DFT results

We ran DFT-PBEsol on NbWMo2 (No. 225) and found that its N(E) within ~0.2 eV of E_F is 0.488 states/eV per atom and its Fermi velocity averaged over the Fermi surface is 6.965 10⁵ m/s.

We ran DFT (LDA) on PdNiSi (No. 189) (under uniaxial strain of +1.5% in the [0001] direction) and found that its N(E) within ~0.2 eV of E_F is 0.247 states/eV per atom.